Simulation summary

MgGeO<sub>3</sub> in R32 by MS0 => ΔH<sub>f</sub> -2.27 eV per atom [experiment: MgGeO3 (phase not stated): formation enthalpy -2.5046 eV/atom (298 K)]